[Boltzmann equation in PET-MAD, on a structure that the potential relaxed and DFT didn't] Ga2BaAs2 [P63/mmc], temperature: 300: share of the lattice thermal conductivity that is tunnelling between modes at 300 K by the Boltzmann equation in a learned potential = 3.00 %, share of the heat-carrying phonons' scattering that is by four-phonon collisions at 300 K by the Boltzmann equation in a learned potential = 6.0 %, free path beyond which half of the heat is carried at 300 K by the Boltzmann equation in a learned potential = 30.0 nm, lattice thermal conductivity along a at 300 K by the Boltzmann equation in a learned potential = 5.21 W/(m K), lattice thermal conductivity along b at 300 K by the Boltzmann equation in a learned potential = 5.21 W/(m K), lattice thermal conductivity along c at 300 K by the Boltzmann equation in a learned potential = 4.10 W/(m K)